DFT (r2SCAN) gives NiAs-type IrSn (at 1.5 GPa) a mean density of states in a window of roughly ±0.2 eV centred on EF of 0.359 states/eV per atom and a ⟨vF⟩ of 8.469 10⁵ m/s.